First-principles data

Crystal & Case & Functional & Remark & Reactant E$_{ad}$ (negative for exothermic adsorption) [eV] & Reaction energy from separated reactants to separated products [eV] & Overall reaction energy at the most favourable site found (isolated reactants → isolated products) [eV] & Energy of the adsorbed products relative to the separated reactants, prior to desorption [eV] & Energy required to desorb the gaseous product [eV] \\
\hline
α-cristobalite SiO2(101) with 4.9 single silanols per nm² & reaction O-Si(SiCl3)Cl(OH)* + H2O → O-Si(SiCl3)(OH)2* + HCl (co-reactant's ligand exchange; following O-H* + Si2Cl6 → O-Si(SiCl3)Cl2* + HCl and then O-Si(SiCl3)Cl2* + H2O → O-Si(SiCl3)Cl(OH)* + HCl; the grafted Si is bonded to one O of the surface; SiCl3 = trichlorosilyl), 1.63 nm² cell & RPBE//r2SCAN+rVV10 & not checked against measurements & -0.43 & -0.27 & -0.30 & -0.30 & 0.03 \\